Hf3 S6 Se2 Zr1 (#8) ((100) plane strained biaxially by -2.4%) was studied in PBE+D3(BJ) (remark: doubtful: the gap is so narrow that the bands may be crossed or inverted), where its calculated lowest direct band-gap energy E_dir equals 0.047 eV.
Within AM05, tantalum pentoxide (#65) (remark: doubtful: it includes the strain energy of another functional's geometry) is found to have a ΔE relative to Pmm2 of -41.05 meV per atom.
Within r2SCAN+D3(BJ), defect chalcopyrite zinc thiogallate is found to have an average volume per atom of 20.5 Å³ per atom.
Within GW (G₀W₀@PBE), Si1 Sn1 (#186) (at a pressure of 2 GPa) is found to have a calculated lowest direct band-gap energy E_dir of 0.695 eV.
Al (R-3m) was studied in r²SCAN, where its D_calc equals 1.920 g/cm³, its mean distance to the closest neighbouring atom equals 2.608 Å, its lattice parameter along the a axis equals 7.091 Å, its lattice parameter c equals 19.29 Å and its avg. 1NN shell distance (Al site) equals 2.687 Å. When Al (phase not stated) is measured, the density is 2.7 g/cm³ (293 K, cubic).
Within GFN1-xTB (tight binding), Ga6SbAs5 (P3m1) (remark: without LO-TO splitting) is found to have an ω_max(Γ) of 246 cm-1.
Within PET-OMat-S (machine-learned potential), stannite Cu2ZnGeTe4 (under uniaxial strain of +3% in the [001] direction, other dimensions fixed) is found to have a lowest optical phonon frequency at Γ (imaginary shown as negative) of 53.04 cm-1.
Within MACE-MPA-0 (machine-learned potential), lithium indium oxide (#166) is found to have a lowest optical phonon frequency at Γ (imaginary shown as negative) of -148.9 cm-1.
TlAgNiF4 (thallium silver nickel fluoride) (#107) was studied in PET-OMat-S (machine-learned potential), where its average volume per atom equals 15.5 Å³ per atom.
Fe2GaAs (P21) (+2% biaxial strain in the (001) plane) was studied in MACE-MPA-0 (machine-learned potential), where its E_strained − E_unstrained equals 5.659 meV per atom and its average in-plane stress (σ_xx + σ_yy)/2 (tensile > 0) equals 3.404 GPa.
Mn5Co4Pd (P4/m) was studied in MACE-MPA-0 (machine-learned potential), where its average volume per atom equals 12.6 Å³ per atom.
Within PET-OMat-S (machine-learned potential), Al1 As2 In2 Sb1 (#44) is found to have a Debye temperature Θ_D from the average sound velocity of 245.2 K.
NiAg3 intermetallic (#221) was studied in GGA-PBE, where its lowest optical phonon frequency at Γ (imaginary shown as negative) equals 107.8 cm-1.
A15 Mo3Pt (Pm-3n) was studied in DFT-LDA, where its calculated band gap equals 0.00 eV. Experimentally, it has a band gap of 0 eV (A15, a metal, no gap).
Within PET-OMat-S (machine-learned potential), a sheet of PbI2 (remark: without LO-TO splitting) is found to have an ω_max(Γ) of 115 cm-1.
Within PBE+U, Ba3SrV4O12 (barium strontium vanadium oxide) (#47) is found to have a net magnetization of 0.10 μB per atom.
Mn2IrPd intermetallic (#12) was studied in GGA-PBE, where its mean density of states in a window of roughly ±0.4 eV centred on E_F equals 0.969 states/eV per atom and its maximum spin magnetic moment on a single atom equals 3.076 μB.
KTiSe2 (potassium titanium selenide) (#160) was studied in rSCAN, where its net magnetization equals 0.25 μB per atom.
MoPb2 intermetallic (#180) was studied in GGA-PBEsol, where its lowest optical phonon frequency at Γ (imaginary shown as negative) equals 49.58 cm-1.
beta-Sn (I41/amd) (at 1 GPa) was studied in GGA-PBEsol, where its mean density of states in a window of roughly ±0.2 eV centred on E_F equals 0.457 states/eV per atom, its mean carrier speed at the Fermi energy equals 13.10 10⁵ m/s, its free-carrier plasma energy averaged over all directions equals 9.287 eV, its ħω_p,ab equals 9.558 eV, its c-axis unscreened plasma energy equals 8.719 eV and its directionally averaged resistivity–mean free path product equals 8.125 10⁻¹⁶ Ω m².
B4 In2 N3 P3 (#38) was studied in PBE+D3(BJ) (remark: doubtful), where its reciprocal of the direction-averaged inverse hole effective mass equals 0.367 mₑ.
Within LAK, Ba1 Ge1 Hg1 Se4 (#40) is found to have an electron band mass of 0.47 mₑ.
Within GGA-PBE, Y2CoNi11P7 (yttrium cobalt nickel phosphide) (#6) is found to have an average volume per atom of 12.3 Å³ per atom.
An isolated sheet of TiVS4 (titanium vanadium sulfide) was studied in GGA-PBEsol (remark: doubtful), where its maximum spin magnetic moment on a single atom equals 0.168 μB.